Calculated properties

BiNbO₄ (I4₁/a) by r2SCAN meta-GGA -> ΔEf -2.3 eV atom⁻¹
RbRhTe₂ (R3̄m) by HSE06 hybrid DFT -> ΔEf -0.8 eV atom⁻¹
Rb2InGaS4 (P2/m) by DFT (PBEsol) -> ΔEf -0.9 eV atom⁻¹
Ag₂CuRu (I4̄m2) by HSE06 hybrid DFT (remark: doubtful: it includes the strain energy of another functional's geometry) -> ΔEf 0.5 eV atom⁻¹
NaK₂F₃ (I4/mmm) by DFT (PBEsol) -> ΔEf -2.7 eV atom⁻¹
GaAl₂NP₂ (Cm) by DFT (PBEsol) -> ΔEf -0.6 eV atom⁻¹
Mg₂Ga₂O₅ (R3m) by SCAN (remark: doubtful: it includes the strain energy of another functional's geometry) -> ΔEf -2.4 eV atom⁻¹
Ti₆AgAl (P6̄m2) by DFT (PBEsol) -> ΔEf -0.1 eV atom⁻¹
InGa₂N₂Sb (Cm) by MACE-MPA-0 (machine-learned potential) -> ΔEf 0.0 eV atom⁻¹
LaScInN₃ (Imm2) by DFT (PBEsol) -> ΔEf -1.0 eV atom⁻¹
ordered Cd₀.₂₅Hg₀.₅Zn₀.₂₅Te (Cm) by DFT-LDA (remark: doubtful: it includes the strain energy of another functional's geometry) -> ΔEf -0.2 eV atom⁻¹
CaIn2O4 (Fd-3m) by SevenNet-0 (machine-learned potential) -> ΔEf -2.0 eV atom⁻¹
K₂PbSTe (P2₁/m) by DFT (PBEsol) -> ΔEf -0.8 eV atom⁻¹
Y₂Au₂Ga (Cmmm) by HSE06 hybrid DFT -> ΔEf -0.8 eV atom⁻¹
CdZnTe2 (P-4m2) by MACE-MPA-0 (machine-learned potential) -> ΔEf -0.5 eV atom⁻¹
ordered Al₁.₅In₀.₅S₂Se (Cm) by LAK (remark: doubtful: it includes the strain energy of another functional's geometry) -> ΔEf -1.1 eV atom⁻¹
Hf4ZrTiN4 (P2/m) by rev-vdW-DF2 (remark: doubtful: it includes the strain energy of another functional's geometry) -> ΔEf -1.6 eV atom⁻¹
Zr₂Ti₂C₃ (R3̄m) by DFT (PBEsol) -> ΔEf -0.8 eV atom⁻¹
Bi2Pd (Fm-3m) by RPA@r²SCAN -> ΔEf -0.3 eV atom⁻¹
ordered ReS₁.₂Se₀.₈ (Cm) by r²SCAN+D3(BJ) -> ΔEf -0.4 eV atom⁻¹
BaVSbO₆ (P312) by DFT (PBEsol) -> ΔEf -2.2 eV atom⁻¹
ordered Rb₀.₅K₀.₅ZnAs (P3̄m1) by r2SCAN meta-GGA -> ΔEf -0.6 eV atom⁻¹
Cs₂K₂GaI₅ (C2) by SG4 (remark: doubtful: it includes the strain energy of another functional's geometry) -> ΔEf -1.3 eV atom⁻¹
Ba2Sc2O5 (P4/mmm) by SCAN+rVV10 -> ΔEf -3.5 eV atom⁻¹
GaAl₄As₃Bi₂ (R3m) by PET-OMAD-S (machine-learned potential) -> ΔEf -0.2 eV atom⁻¹
SrSnCl₆ (Fm3̄m) by DFT (PBEsol) -> ΔEf -1.5 eV atom⁻¹
ordered W₀.₅Mo₀.₅Al (Pm) by RPA@r²SCAN -> ΔEf -0.1 eV atom⁻¹
PbSn₄SeTe₄ (I4/mmm) by DFT (PBEsol) -> ΔEf -0.3 eV atom⁻¹
Sn3Se4 (C2/m) by HSE06 hybrid DFT -> ΔEf -0.3 eV atom⁻¹
CaAgSbO4 (I-4) by DFT (PBEsol) -> ΔEf -1.4 eV atom⁻¹
CsRb₂P (Fm3̄m) by SG4 -> ΔEf -0.1 eV atom⁻¹
V2CuGa (Pmmm) by DFT (PBEsol) -> ΔEf -0.1 eV atom⁻¹